Computed values

crystal  space group  functional  formation energy [eV/atom]
ThCuSi  P6₃/mmc, No. 194  DFT (r2SCAN)  -0.68